DFT results

Cr(Ga) in Ga3Al2P3S3 (Pmm2, No. 25) (Wyckoff position 2h (0.5, 0.17, 0.49)) was studied in r2SCAN with HSE06 band edges, where its number of unpaired electrons in the +1 charge state equals 2, its number of unpaired electrons in the 0 charge state equals 3, its number of unpaired electrons in the -1 charge state equals 4 and its number of unpaired electrons in the -2 charge state equals 5.
Within r2SCAN+rVV10, a chemically disordered alloy of Ga0.75In0.25Se (P-6m2, No. 187) is found to have a volume of 25.8 Å^3/atom.
F(O) in tetragonal arsenic anhydride (4a site at (0.44, 0.44, 0)) was studied in r2SCAN with HSE06 band edges (remark: further charges may be stable), where its number of unpaired electrons in the +1 charge state equals 0.00 and its number of unpaired electrons in the 0 charge state equals 1.
The (010) face of scandium sesquitelluride (Immm, No. 71) (outermost layer Sc2Te3, subsurface Sc2Te3) was studied in r2SCAN+rVV10, where its out-of-plane displacement of outer scandium atoms (positive away from the slab centre) equals -0.17 Å.
Within r2SCAN with HSE06 band edges, N on O's site in RbZr2(PO4)3 (R-3c) (site 36f at 0.05 0.21 0.2) is found to have a number of unpaired electrons in the +1 charge state of 2, a number of unpaired electrons in the 0 charge state of 1 and a number of unpaired electrons in the -1 charge state of 0.00.
Within r2SCAN with HSE06 band edges, Ga(Ti) in anatase (titanium(IV) oxide) (in the growth limit that most favours this defect) is found to have a formation energy with the Fermi level at midgap of 1.01 eV.
Within r2SCAN+rVV10 with HSE06 band edges, Cl vacancy in LiNbCl6 (R-3) (in the growth that favours it most) (remark: further charges may be stable; The perfect crystal gains by a distortion that a defect or a carrier set off in another calculation, so it is probably unstable at 0 K, and these numbers are for the undistorted form) is found to have a formation energy with the Fermi level at midgap of -0.06 eV.
The (01-12) surface of Nb6Zn7 (R-3m) (ending in NbZn2 over Nb) was studied in r2SCAN, where its out-of-plane displacement of outer zinc atoms (positive away from the slab centre) equals 0.00 Å and its out-of-plane displacement of outer niobium atoms (positive away from the slab centre) equals -0.25 Å.
Within r2SCAN, the (011) surface of Ru6AlSi5 (Immm) (ending in half a plane of Al over Ru) is found to have an average surface stress (fxx + fyy)/2 (positive in tension) of 2.3 N/m.
H(i) in BaIn2Se4 (Fddd, No. 70) was studied in r2SCAN+rVV10 with HSE06 band edges, where its ε(+/-) − Ev equals 1.66 eV and its Ec − ε(+/-) equals 1.01 eV.
Ra2B5O9I (Pnn2, No. 34) was studied in r2SCAN, where its NN B–O separation equals 1.36 Å, its NN Ra–O separation equals 2.69 Å, its NN O–I separation equals 3.18 Å and its NN Ra–I separation equals 3.36 Å.
Within r2SCAN+rVV10, a chemically disordered alloy of ZrS1.519Te0.481 (P-3m1, No. 164) is found to have an average zirconium–tellurium nearest-neighbour (NN) separation of 2.90 Å and an average zirconium–sulfur nearest-neighbour (NN) separation of 2.57 Å.
Within r2SCAN, the (101) surface of SrCu2O3 (Cmmm) (ending in SrCu2O3 over SrCu2O3) is found to have an out-of-plane displacement of outer strontium atoms (positive away from the slab centre) of -0.07 Å and an out-of-plane displacement of outer copper atoms (positive away from the slab centre) of -0.21 Å.
The (001) face of SrIn4 (I4/mmm, No. 139) (outermost layer In, subsurface 2 In) was studied in r2SCAN, where its workfunction equals 4.25 eV.
F(i) migration in rutile germanium(IV) oxide (q=-1) was studied in RPA+ on r2SCAN's orbitals (remark: this method missed its lab check), where its E_mig for diffusion along [0 0 1] equals 0.07 eV.
Mg(Li) in lithium orthothioborate (Pnma, No. 62) (Wyckoff position 4c at (0.0, 0.25, 0.05), growth conditions giving the defect its lowest formation energy) was studied in r2SCAN with HSE06 band edges (remark: further charges may be stable), where its energy of formation for net charge +1 with the electron chemical potential at the VBM equals -1.09 eV.